When ZrCp2Cl2 adsorbed on α-cristobalite SiO2(101) with 4.9 single silanols per nm² (associative (non-dissociative) adsorption at 0.61 nm⁻²) is calculated with r2SCAN+rVV10, the distortion energy of the surface on adsorption is 0.18 eV, the E_def(adsorbate) is 0.01 eV, the interaction energy of the deformed adsorbate and surface is -1.12 eV and the ΔEc,nl on adsorption (nonlocal dispersion term) is -0.44 eV. When Ta(NtBu)(NEt2)3 adsorbed on bare Co(0001) (coverage 0.68 per nm², intact) is calculated with r2SCAN+rVV10 (remark: partly dissociated, with a bond stretched by over 18%), the distortion energy of the surface on adsorption is 0.76 eV, the E_def(adsorbate) is 4.11 eV, the interaction energy of the deformed adsorbate and surface is -6.88 eV and the ΔEc,nl on adsorption (nonlocal dispersion term) is -1.76 eV. When HBr adsorbed on bare θ-TaN(0001), ending in Ta (coverage 1.12 per nm², intact) is calculated with r2SCAN+rVV10 (remark: the surface is metastable, as it has a lower form; at best metastable, as a reacted form is lower in r2SCAN+rVV10), the distortion energy of the surface on adsorption is 0.05 eV, the E_def(adsorbate) is 0.03 eV, the interaction energy of the deformed adsorbate and surface is -0.60 eV, the ΔEc,nl on adsorption (nonlocal dispersion term) is -0.21 eV, the ΔZPE of adsorption is 0.02 eV and the highest-frequency harmonic mode of the adsorbate is 2162 cm-1. We ran r2SCAN+rVV10 on adsorption structure of SiF2 on bare, non-hydroxylated m-HfO2(-111) (associative (non-dissociative) adsorption at 0.76 nm⁻²) (remark: a bond of the surface opens) and found that its distortion energy of the surface on adsorption is 7.06 eV, its E_def(adsorbate) is 0.04 eV, its interaction energy of the deformed adsorbate and surface is -7.54 eV, its ΔEc,nl on adsorption (nonlocal dispersion term) is -0.27 eV, its ΔZPE of adsorption is 0.12 eV and its highest-frequency harmonic mode of the adsorbate is 1004 cm-1. We ran r2SCAN+rVV10 on CF2 bound to hydroxylated monoclinic ZrO2(-111), areal density of bridging OH 4.5/nm² (associative (non-dissociative) adsorption at 0.75 nm⁻²) (remark: at best metastable, as a reacted form is lower in r2SCAN+rVV10) and found that its distortion energy of the surface on adsorption is 0.92 eV, its E_def(adsorbate) is 0.69 eV, its interaction energy of the deformed adsorbate and surface is -3.41 eV, its ΔEc,nl on adsorption (nonlocal dispersion term) is -0.23 eV, its ΔZPE of adsorption is 0.09 eV and its highest-frequency harmonic mode of the adsorbate is 1075 cm-1. We ran r2SCAN+rVV10 on TiI4/Ir(111), clean surface (associative (non-dissociative) adsorption at 0.98 nm⁻²) (remark: partly dissociated, with a bond stretched by over 18%; at best metastable, as a reacted form is lower in r2SCAN+rVV10) and found that its distortion energy of the surface on adsorption is 0.33 eV, its E_def(adsorbate) is 3.72 eV, its interaction energy of the deformed adsorbate and surface is -8.54 eV, its ΔEc,nl on adsorption (nonlocal dispersion term) is -1.36 eV, its ΔZPE of adsorption is 0.00 eV and its highest-frequency harmonic mode of the adsorbate is 291 cm-1. We ran r2SCAN+rVV10 on NH3 on bare WC(0001) (W termination) (associative (non-dissociative) adsorption at 1.14 nm⁻²) and found that its distortion energy of the surface on adsorption is 0.08 eV, its E_def(adsorbate) is 0.01 eV, its interaction energy of the deformed adsorbate and surface is -1.42 eV, its ΔEc,nl on adsorption (nonlocal dispersion term) is -0.18 eV, its ΔZPE of adsorption is 0.12 eV and its highest-frequency harmonic mode of the adsorbate is 3534 cm-1. When MeOH adsorbed on Ru(0001), with a quarter layer of O in hcp hollows (2×2) (associative (non-dissociative) adsorption at 0.99 nm⁻²) is calculated with r2SCAN+rVV10, the distortion energy of the surface on adsorption is 0.05 eV, the E_def(adsorbate) is 0.03 eV, the interaction energy of the deformed adsorbate and surface is -1.24 eV, the ΔEc,nl on adsorption (nonlocal dispersion term) is -0.27 eV, the ΔZPE of adsorption is 0.07 eV and the highest-frequency harmonic mode of the adsorbate is 3642 cm-1. When H2O2 on the TiN(111) surface passivated by a complete layer of NH where the next N layer would be (associative (non-dissociative) adsorption at 1.08 nm⁻²) is calculated with r2SCAN+rVV10 (remark: an idealized termination; at best metastable, as a reacted form is lower in r2SCAN+rVV10), the distortion energy of the surface on adsorption is 0.08 eV, the E_def(adsorbate) is 0.01 eV, the interaction energy of the deformed adsorbate and surface is -0.58 eV, the ΔEc,nl on adsorption (nonlocal dispersion term) is -0.14 eV, the ΔZPE of adsorption is 0.04 eV and the highest-frequency harmonic mode of the adsorbate is 3751 cm-1. When atomic N adsorbed on 4H-SiC(0001), with one H on each top Si atom (coverage of 1.02 nm⁻²) is calculated with r2SCAN+rVV10 (remark: at best metastable, as a reacted form is lower in r2SCAN+rVV10; a bond of the surface opens), the distortion energy of the surface on adsorption is 4.53 eV, the interaction energy of the deformed adsorbate and surface is -6.36 eV, the ΔEc,nl on adsorption (nonlocal dispersion term) is -0.10 eV, the ΔZPE of adsorption is 0.13 eV and the highest-frequency harmonic mode of the adsorbate is 1135 cm-1. When MgCp2 adsorbed on bare anatase TiO2(101) (associative (non-dissociative) adsorption at 0.86 nm⁻²) is calculated with r2SCAN+rVV10 (remark: partly dissociated, with a bond stretched by over 18%), the distortion energy of the surface on adsorption is 0.62 eV, the E_def(adsorbate) is 1.60 eV, the interaction energy of the deformed adsorbate and surface is -3.47 eV and the ΔEc,nl on adsorption (nonlocal dispersion term) is -0.61 eV. We ran r2SCAN+rVV10 on acetylacetone (enol) adsorbed on amorphous Al2O3 with 7.2 OH per nm² (associative (non-dissociative) adsorption at 0.90 nm⁻²) (remark: one small patch, and a learned potential made the glass; the surface is metastable, as it has a lower form) and found that its distortion energy of the surface on adsorption is 0.59 eV, its E_def(adsorbate) is 0.10 eV, its interaction energy of the deformed adsorbate and surface is -2.12 eV and its ΔEc,nl on adsorption (nonlocal dispersion term) is -0.46 eV.